Simulation summary

Rh$_3$ScSi$_7$ (R-3c) by HSE06 -> density of states N(E) averaged over approximately E$_F$ ± 0.4 eV 0.130 states/eV per atom
Br$_2$OV (Immm) by LDA -> total magnetic moment per atom 0.25 μB/atom
Au5Cu (Cmmm) by SOGGA (remark: doubtful: it includes the strain energy of another functional's geometry) -> enthalpy of formation 0.00 eV atom⁻¹
Ru7Ni3 (P-6m2), Pt substituting for Ru (site 4 of 4), 14.3% Pt by mBEEF -> density of states N(E) averaged over approximately E$_F$ ± 0.4 eV 0.969 states/eV per atom, spin polarization P close to the Fermi level -26.98 %, total spin moment m$_s$ of the cell 1.989 Bohr magnetons, largest on-site spin moment 0.807 Bohr magnetons
AsAuBi (P2$_1$3), (001) surface plane, 13.1 Å thick by r²SCAN+rVV10 -> density of states N(E) averaged over approximately E$_F$ ± 0.2 eV 0.364 states/eV per atom
C$_4$Hf$_3$V (Pm-3m), neutral hafnium-site vacancy (v$_{Hf}$), 32-atom host supercell by r2SCAN -> density of states N(E) averaged over approximately E$_F$ ± 0.4 eV 0.203 states/eV per atom
AlGaS$_4$Zn (I-4), bismuth-for-zinc substitution (Bi$_{Zn}$), 1 out of 5 by PBEsol+D3(BJ) (remark: doubtful: it includes the strain energy of another functional's geometry) -> substitution energy E$_{sub}$ 3.27 eV
CGaTa$_2$ MAX phase (P6$_3$/mmc), silver-for-tantalum substitution (Ag$_{Ta}$), 1 out of 16 by r²SCAN+rVV10 -> substitution energy E$_{sub}$ 3.21 eV
F$_6$IrK (R-3m), (11-20) surface plane, 3.8 Å thick by PBEsol -> specific surface energy 0.07 J m-2
Al$_2$SeSi (I-42d) by PET-OMAD-S+D3(BJ) (machine-learned potential) -> c$_{44}$ 39.35 GPa, Poisson's ratio (Voigt–Reuss–Hill average) 0.292, polycrystalline P-wave velocity 5.997 km/s, transverse elastic wave velocity in the polycrystal 3.250 km/s, Debye temperature Θ$_D$ from the average sound velocity 381.6 K
RhBi4 (C2/m), neutral N interstitial, 30-atom cell by r2SCAN -> density of states N(E) averaged over approximately E$_F$ ± 0.4 eV 0.480 states/eV per atom
ordered Cd$_{0.75}$Zn$_{0.25}$S (R3m), (11-20) surface plane, 8.1 Å thick by HISS -> calculated lowest direct band-gap energy E$_{dir}$ 3.250 eV
CaCdHP (P6$_3$mc), (11-20) surface plane, 10.5 Å thick by r2SCAN -> conduction band minimum below the vacuum level 2.80 eV
Au$_2$Pt (I4/mmm), nickel-for-platinum substitution (Ni$_{Pt}$), 1 out of 9 by PET-OMat-S (machine-learned potential) -> substitution energy E$_{sub}$ 0.11 eV
AuFe$_2$Pd$_6$ (Fmmm), (010) surface plane, 11.4 Å thick by r2SCAN -> specific surface energy 1.56 J m-2
Fe$_{13}$Ir$_3$ (P4/mmm) by PBEsol -> transverse elastic wave velocity in the polycrystal 2.975 km/s, Debye temperature Θ$_D$ from the average sound velocity 432.6 K